DFT results

ordered ZnSnAs1.5P0.5 [C2], (201) facet by r2SCAN+rVV10 => surface energy 0.9 J/m²
CsGe3As3 [Pnma] by r2SCAN+rVV10 => energy of formation -0.3 eV per atom
MnAl4 [I4/m], (121) facet by r2SCAN meta-GGA => work function 4.2 eV
scheelite-type calcium selenate by r2SCAN+rVV10 => volume 12 Å³ per atom
NiAs-type IrSb, compare: mixture by DFT-LDA => calculated band gap in LDA 0.00 eV
YPd2Al [P63/mmc] by r2SCAN meta-GGA => energy of formation -1.0 eV per atom
K3BrCl2 [P-3m1] by diffusion Monte Carlo on cohesion (with LDA's fixed nodes, against r2SCAN) => correction by diffusion Monte Carlo to the cohesive energy 0.06 eV per atom
cubic perovskite SrNbO3, (310) facet by r2SCAN meta-GGA => surface energy 1.3 J/m²
La12Ni6Te [Im-3] by r2SCAN meta-GGA => energy of formation -0.4 eV per atom
SiBr2Cl2 [C2/c] by DD-RSH-CAM with spin-orbit coupling => calculated excess of the least direct gap over the band gap by DD-RSH-CAM 0.11 eV
Ca4ZnO5 [C2/m] by r2SCAN meta-GGA => net moment 0.0 μB per atom
Na3ScCl6 [P21/c] by r2SCAN+rVV10 => net moment 0.0 μB per atom